First-principles data

Q: What does r2SCAN + spin-orbit coupling give for orthorhombic Mg₂KCl₅ (Cmcm, no. 63)?
A: The spin splitting ΔEVB is 0.00 meV, the valence-band spin-splitting coefficient α is 0.00 eV Å, the magnitude of the conduction-band spin splitting is 0.00 meV and the k-linear conduction-band spin-splitting coefficient is 0.00 eV Å.

Task: estimate the r2SCAN + spin-orbit coupling result for RbPb2Nb3O10 (P4/mmm).
Answer: spin splitting ΔEVB 0.00 meV, valence-band spin-splitting coefficient α 0.00 eV Å, magnitude of the conduction-band spin splitting 0.00 meV and k-linear conduction-band spin-splitting coefficient 0.00 eV Å

Task: estimate the r2SCAN + spin-orbit coupling result for monoclinic TiCaO₃ (P2₁/c, no. 14).
Answer: spin splitting ΔEVB 0.00 meV, valence-band spin-splitting coefficient α 0.00 eV Å, magnitude of the conduction-band spin splitting 0.00 meV and k-linear conduction-band spin-splitting coefficient 0.00 eV Å

Task: estimate the r2SCAN + spin-orbit coupling result for C7H9FO2 (C2/c).
Answer: spin splitting ΔEVB 0.00 meV, valence-band spin-splitting coefficient α 0.00 eV Å, magnitude of the conduction-band spin splitting 0.00 meV and k-linear conduction-band spin-splitting coefficient 0.00 eV Å

Task: estimate the r2SCAN + spin-orbit coupling result for monoclinic CuBi₂SbO₆ (P2₁/c, no. 14).
Answer: spin splitting ΔEVB 0.00 meV, valence-band spin-splitting coefficient α 0.00 eV Å, magnitude of the conduction-band spin splitting 0.00 meV and k-linear conduction-band spin-splitting coefficient 0.00 eV Å

Task: estimate the r2SCAN + spin-orbit coupling result for monoclinic C₄H₁₄N₁₂O₂ (P2₁/c, no. 14).
Answer: spin splitting ΔEVB 0.00 meV, valence-band spin-splitting coefficient α 0.00 eV Å, magnitude of the conduction-band spin splitting 0.00 meV and k-linear conduction-band spin-splitting coefficient 0.00 eV Å

Q: What does r2SCAN + spin-orbit coupling give for trigonal SnLaCsI₆ (P312, no. 149)?
A: The spin splitting ΔEVB is 56 meV and the magnitude of the conduction-band spin splitting is 57 meV.

Q: What does r2SCAN + spin-orbit coupling give for tetragonal V₂ZnNa₂O₇ (P4̄2₁m, no. 113)?
A: The spin splitting ΔEVB is 0.00 meV and the magnitude of the conduction-band spin splitting is 1 meV.

Task: estimate the r2SCAN + spin-orbit coupling result for triclinic VZn₂BiO₆ (P1̄, no. 2).
Answer: spin splitting ΔEVB 0.00 meV, valence-band spin-splitting coefficient α 0.00 eV Å, magnitude of the conduction-band spin splitting 0.00 meV and k-linear conduction-band spin-splitting coefficient 0.00 eV Å

Task: estimate the r2SCAN + spin-orbit coupling result for monoclinic C₁₂H₁₄N₂O₆S (C2/c, no. 15).
Answer: spin splitting ΔEVB 0.00 meV, valence-band spin-splitting coefficient α 0.00 eV Å, magnitude of the conduction-band spin splitting 0.00 meV and k-linear conduction-band spin-splitting coefficient 0.00 eV Å

Task: estimate the r2SCAN + spin-orbit coupling result for triclinic K₂MgMo₂O₈·2H₂O (P1̄, no. 2).
Answer: spin splitting ΔEVB 0.00 meV, valence-band spin-splitting coefficient α 0.00 eV Å, magnitude of the conduction-band spin splitting 0.00 meV and k-linear conduction-band spin-splitting coefficient 0.00 eV Å

Task: estimate the r2SCAN + spin-orbit coupling result for tetragonal Rb₃SbO₄ (I4̄2m, no. 121).
Answer: spin splitting ΔEVB 0.00 meV and magnitude of the conduction-band spin splitting 0.00 meV

Task: estimate the r2SCAN + spin-orbit coupling result for monoclinic TiNa₂Se₃ (C2/m, no. 12).
Answer: spin splitting ΔEVB 0.00 meV, valence-band spin-splitting coefficient α 0.00 eV Å, magnitude of the conduction-band spin splitting 0.00 meV and k-linear conduction-band spin-splitting coefficient 0.00 eV Å

Task: estimate the r2SCAN + spin-orbit coupling result for Na2SnTeO6 (P21/c).
Answer: spin splitting ΔEVB 0.00 meV, valence-band spin-splitting coefficient α 0.00 eV Å, magnitude of the conduction-band spin splitting 0.00 meV and k-linear conduction-band spin-splitting coefficient 0.00 eV Å

Task: estimate the r2SCAN + spin-orbit coupling result for rhombohedral C₁₈H₄₈GeSi₄ (R3, no. 146).
Answer: spin splitting ΔEVB 38 meV and magnitude of the conduction-band spin splitting 0.00 meV

Q: What does r2SCAN + spin-orbit coupling give for hexagonal Bi₂Ca₃Li₃Sb (P6̄2m, no. 189)?
A: The spin splitting ΔEVB is 0.00 meV and the magnitude of the conduction-band spin splitting is 0.00 meV.